Computed values

| formula | symmetry | case | method | remark | result |
|---|---|---|---|---|---|
| AlH2Br adsorbed on Al-terminated γ-TiAl(110) | - | - | RPBE//rev-vdW-DF2 | the same calculation in rev-vdW-DF2 missed its lab check; a bond is so stretched that an adsorbate may be little more than its pieces | adsorption energy E_ads (negative = bound) -1.61 eV; formation energy referenced to solid Al and gas-phase HBr and H2 -1.82 eV |
| beta-Si3N4 | P6_3/m | Mg-on-Si substitution, q = -2, point group Cs | RPBE at r2SCAN's lattice | - | ⟨d(Mg–N)⟩ over 4 N neighbors of the defect Mg 1.937 angstrom |
| Si dangling bond (backed by two Si and one O) near the interface of SiO2 on Si(001) (model 3) | - | 0.7 Å into the Si from interface 2, total charge 0, reaction: Si• + HF → Si-F + H | DFT-HSE06 | one path at one site in one model; the released atom ends up bonded, not free; not checked against measurements | initial-state energy relative to the isolated neutral dangling bond and gas-phase HF 0.44 eV; FS energy referenced to the separated reactants, neutral dangling bond and gas-phase HF -0.28 eV; E(separated products) − E(separated reactants) 0.31 eV |
| the gas-phase reaction SnMe3(Me-amd) → SnMe3 + Me-amd | - | Me-amd: N,N'-dimethylacetamidinato | a collision-limit estimate on CCSD(T)//PBE0-D3(BJ) | not checked against measurements; the program warned about an electronic state | log10 of an upper bound on the high-pressure rate constant in s⁻¹ at 200 °C -16.6; log10 of an upper bound on the high-pressure rate constant in s⁻¹ at 300 °C -10.3; log10 of an upper bound on the high-pressure rate constant in s⁻¹ at 400 °C -5.8 |
| m-HfO2 | - | oxygen divacancy, charge +1, spin 1/2, on the O site with 4 Hf at a mean 2.20 Å and the O site with 3 Hf at a mean 2.08 Å, about C1 symmetry, nucleus: O with 4 Hf at 2.16 to 2.27 Å, 6.05 Å from the atom with the most spin | DD-PBE0 on HSE06 geometries | - | isotropic hyperfine interaction with the oxygen-17 nucleus -8.80 MHz; ¹⁷O anisotropic HFCC A_aniso (A∥ = A_iso + 2A_aniso) -1.22 MHz; CQ(¹⁷O) -0.96 MHz; integrated spin magnetization in the atom's Voronoi volume 0.007 electrons |
| low-density a-InGaZnO4 model with ρ = 5.53 g·cm⁻³ | - | O atom (bonded to 2 In and 1 Ga; 3.61 Å from the defect) at interstitial H (charge -1; as a hydroxyl; nearest metals Ga at 2.2 Å, Zn at 2.4 Å, In at 2.7 Å, Ga at 2.8 Å and Zn at 2.9 Å) | HSE06 on r2SCAN geometries | such values missed their lab check; a learned potential made the glass; metals trap two of the electrons, and in HSE06 such forms are almost never as stable as charge +1; includes a lasting rearrangement of the glass | oxygen-17 quadrupolar coupling C_Q 6.27 MHz |
| GaAs | - | Mo-on-Ga substitution | DD-RSH-CAM | - | 300 K emission peak width (FWHM) for capture of a VBM hole by the 0 charge state 0.29 eV |
| wurtzite Al0.75Sc0.25N with Be on 18.8% of the cation sites and compensating vacancies on 6.25% of the N sites | - | stress-free, one quasi-random Al27Sc12Be9N45 cell, uniform polarization reversal through the layered hexagonal structure | DFT-PBEsol | the same calculation in r2SCAN+rVV10 missed its lab check; real films switch at far lower fields | intrinsic coercive field from max. dE/dP along the path, forward switching 9.5 MV/cm; Ec (intrinsic, max. path slope, backward) 10.5 MV/cm |
| gas-phase reaction InCl2(NEtMe) → InCl2(NHMe) + C2H4 | - | - | ωB97M-V | - | absolute wavenumber of the transition state's imaginary normal mode 1164 1/cm; length of the C-H bond being cleaved at the first-order saddle point 1.707 angstrom; length of the N-C bond being cleaved at the first-order saddle point 1.566 angstrom; N-H distance of the forming bond at the TS 1.149 angstrom |
| reaction [Ga(C2H6O7P2)(H2O)4]⁺(aq) ⇌ [Ga(C2H6O7P2)(OH)(H2O)3](aq) + H⁺(aq) | - | ligand, in any protonation state: 1-hydroxyethane-1,1-diphosphonate | ωB97M-V/C-PCM//B3LYP-D4 with no outer waters and a literature proton hydration energy | the same calculation in ωB97M-V/SMD missed its lab check | acid ionization constant (pK_a) at 25 °C -0.5 |
| Si | - | defect pair of substitutional Zn and Cu at an interstitial site, charge +1, spin 1, about C3v symmetry, nucleus: Si with 1 Zn at 2.27 Å and 3 Si at 2.33 Å, 4.11 Å from the atom with the most spin | r2SCAN on HSE06 geometries | the ground state is unsure; probably depends on the cell's size | integrated spin magnetization in the atom's Voronoi volume 0.013 electrons |
| gaseous IrMe(CO)2 | - | name: dicarbonyl(methyl)iridium | binary-encounter-Bethe (BEB) theory on Hartree-Fock orbitals with an ωB97M-V threshold | not checked against measurements; Hartree-Fock's electronic state may differ from DFT's | ionization rate constant Kiz for Maxwellian electrons at Te = 2 eV 4.2e-16 m³/s; ionization rate constant Kiz for Maxwellian electrons at Te = 3 eV 3e-15 m³/s; ionization rate constant Kiz for Maxwellian electrons at Te = 5 eV 1.8e-14 m³/s; ionization rate constant Kiz for Maxwellian electrons at Te = 10 eV 9.3e-14 m³/s |
| reaction AlH(N(CH3)2)2* → Al(N(CH3)2)2* + H* on Al-terminated RuAl(100) | - | - | rev-vdW-DF2 | this method missed its lab check | energy barrier for the surface reaction from the adsorbed initial state 1.23 eV; ETS relative to the gas-phase reactant -2.10 eV |
| carbon at the coincidence-lattice interface of iridium (111) with the tantalum-terminated (0001) face of WC-type TaN | - | interfacial solute density of one atom per 1.02 nm², 16:13 surface cells in coincidence at 13.9°, TaN side strained by 2.7% and 2.7% | DFT-PBEsol | the same calculation in r2SCAN missed its lab check; an idealized interface, with no sites tried inside the TaN; the conductor would break within itself first | change in Griffith work of interfacial separation per solute atom (Rice-Wang, negative if embrittling), solute on the TaN fracture surface -0.79 eV |
| CH3C(O)2CHC(C)O adsorbed on Mo(110) | - | - | rev-vdW-DF2 | this method missed its lab check | formation energy E_f with respect to gaseous CH4, H2O and H2 2.75 eV |
| reaction Sc(Me-amd)Cp2(g) + 4 [Al(CH3)2Cl]2(g) → Al3Sc(s) + AlCp(g) + 4 Al(CH3)Cl2(g) + 17/5 CpH(g) + CH3NCCH2(g) + HCN(g) + 59/5 H2(g) | - | Me-amd: N,N'-dimethylacetamidinate | r2SCAN+rVV10//rev-vdW-DF2 | this method missed its lab check, putting depositions too far uphill | reaction energy without zero-point or thermal corrections 21.52 eV; reaction free energy at 200 °C with each gas at 1 bar 8.98 eV; reaction free energy at 300 °C with each gas at 1 bar 6.87 eV; reaction free energy at 400 °C with each gas at 1 bar 4.77 eV |